First-principles data

| formula | space group | method | theoretical energy gap [eV] |
|---|---|---|---|
| Pd1 Si4 Ti2 W1 | Pm, no. 6 | r²SCAN | 0.00 |